| formula | space group | method | remark | result |
|---|---|---|---|---|
| PdPtNi2GeSi | P4mm | r2SCAN+rVV10 | - | formation energy from the elements -0.55 eV per atom |
| Al6P4AsSb | P3m1 | r2SCAN meta-GGA | without LO-TO splitting | top zone-centre optical mode 464 cm-1 |